First-principles data

crystal; symmetry; method; result
Ge4 Hf1 Mn1 Ni1 Zn2; Cmcm; r2SCAN meta-GGA; "maximum atomic magnetic moment μ_max 2.73 μB; magnetization 0.00 T; magnitude of the spin polarization at the Fermi level 0.00 %; E(lowest non-FM order) − E(FM) -7 meV per magnetic atom"
LiCuMg6O8; Fm-3m; HSE06 hybrid DFT; "maximum atomic magnetic moment μ_max 1.06 μB; magnetization 0.00 T; E(lowest non-FM order) − E(FM) -13.5 meV per magnetic atom"
Pt3 Sb5 Ti1; P1; r²SCAN+rVV10; "maximum atomic magnetic moment μ_max 0.28 μB; magnetization 0.00 T; magnitude of the spin polarization at the Fermi level 0.00 %; E(lowest non-FM order) − E(FM) -6 meV per magnetic atom"
Fe4 K1 N4; Cmmm; r2SCAN meta-GGA; "maximum atomic magnetic moment μ_max 2.42 μB; magnetization 0.00 T; magnitude of the spin polarization at the Fermi level 0.00 %; E(lowest non-FM order) − E(FM) -146.4 meV per magnetic atom"
Cr1 Sn4 Ti2; C2/m; r2SCAN meta-GGA; "maximum atomic magnetic moment μ_max 3.41 μB; magnetization 0.00 T; magnitude of the spin polarization at the Fermi level 0.00 %; E(lowest non-FM order) − E(FM) -196 meV per magnetic atom"
TiIr2O7; C2/m; r²SCAN+rVV10; "maximum atomic magnetic moment μ_max 0.73 μB; magnetization 0.00 T; magnitude of the spin polarization at the Fermi level 0.00 %; E(lowest non-FM order) − E(FM) -38 meV per magnetic atom"
SrCu3O4; Cmmm; r²SCAN+U; "maximum atomic magnetic moment μ_max 0.63 μB; magnetization 0.00 T"
As2 Mn5 Pt1; P4mm; r²SCAN+rVV10; "maximum atomic magnetic moment μ_max 3.81 μB; magnetization 0.33 T; magnitude of the spin polarization at the Fermi level 19 %; E(lowest non-FM order) − E(FM) -74 meV per magnetic atom"
Ag2 Cl6 Re1; P-31m; r2SCAN meta-GGA; "maximum atomic magnetic moment μ_max 1.78 μB; magnetization 0.00 T; E(lowest non-FM order) − E(FM) -6 meV per magnetic atom"
As1 F1 Ti2; I4/mmm; r²SCAN+rVV10; "maximum atomic magnetic moment μ_max 0.36 μB; magnetization 0.00 T; magnitude of the spin polarization at the Fermi level 0.00 %; E(lowest non-FM order) − E(FM) -7 meV per magnetic atom"
Ba1 Fe1 La1 Mn1 O6; R3; r²SCAN+U; "maximum atomic magnetic moment μ_max 3.91 μB; magnetization 0.77 T; E(lowest non-FM order) − E(FM) 5 meV per magnetic atom"
Ca4TiO5; R-3; r²SCAN+U; "maximum atomic magnetic moment μ_max 0.93 μB; magnetization 0.00 T; E(lowest non-FM order) − E(FM) -106 meV per magnetic atom"